Computed values

- MoW2 (space group Fmmm, No. 69): LAK density of states within about 0.2 eV of the Fermi energy 0.399 states/eV per atom
- Hf4C3N (space group R-3m, No. 166): revPBE density of states within about 0.2 eV of the Fermi energy 0.150 states/eV per atom